Simulation summary

PBE gives the (100) surface of TaNbCTe (space group Imm2) (6.4 Å film) a work function of 3.8 eV.
PET-MAD-S 1.6 (machine-learned potential) predicts that the CuPt-ordered GaInSb2 (11-20) surface (space group R3m, #160) (8.9 Å thick film) has a surface energy of 0.5 J/m2.
PBE gives Au_Pd in PdPtSi2 (space group Pmn21, #31) (1 out of 8) a substitution energy of 1.6 eV.
BLYP predicts that N_O in As2BaOTi2 (space group P4/mmm, #123) (1 out of 4) has a density of states within about 0.4 eV of the Fermi level of 0.588 states/eV per atom.